Crystal  Symmetry  System  Method  Result
Ba3YHf2O9  P-3m1  neutral Hf vacancy, 30-atom cell  r2SCAN+rVV10  electronic density of states near the Fermi level (within about 0.4 eV) 0.971 states/eV per atom
monoclinic YGe  C2/c, monoclinic  -  SCAN+rVV10  electronic density of states near the Fermi level (within about 0.4 eV) 0.579 states/eV per atom
triclinic V9Te8  P1, triclinic  substitutional Bi on the vanadium site (site 1 of 9), 1-in-18 replacement  DFT (PBEsol)  electronic density of states near the Fermi level (within about 0.4 eV) 0.737 states/eV per atom; spin polarisation in the vicinity of the Fermi level 1.20 %; total magnetic moment per cell 0.903 μ_B; max. atomic spin moment m_s 1.072 μ_B
cubic Sc2Co6B  Fm-3m, cubic  neutral Sc vacancy, supercell of 36 atoms  HSE06 hybrid DFT  electronic density of states near the Fermi level (within about 0.4 eV) 0.251 states/eV per atom; spin polarisation in the vicinity of the Fermi level -56.45 %; total magnetic moment per cell 31.56 μ_B; max. atomic spin moment m_s 1.732 μ_B
monoclinic Y4Ni4Ga  C2/m, monoclinic  -  r2SCAN meta-GGA  electronic density of states near the Fermi level (within about 0.4 eV) 0.795 states/eV per atom
6H-BaFeO3  -  -  DFT (PBEsol)  electronic density of states near the Fermi level (within about 0.4 eV) 0.258 states/eV per atom; spin polarisation in the vicinity of the Fermi level -55.92 %; max. atomic spin moment m_s 3.419 μ_B
cubic La2IrPd  Fm-3m, cubic  substitutional Fe on the Ir site, 1-in-8 replacement  DFT (PBEsol)  electronic density of states near the Fermi level (within about 0.4 eV) 0.676 states/eV per atom; spin polarisation in the vicinity of the Fermi level -12.68 %; total magnetic moment per cell 0.827 μ_B; max. atomic spin moment m_s 1.687 μ_B
cubic Co4N  Pm-3m, cubic  substitutional C on the N site, 1-in-8 replacement  DFT-LDA  electronic density of states near the Fermi level (within about 0.4 eV) 1.357 states/eV per atom; spin polarisation in the vicinity of the Fermi level -63.67 %; total magnetic moment per cell 47.68 μ_B; max. atomic spin moment m_s 1.877 μ_B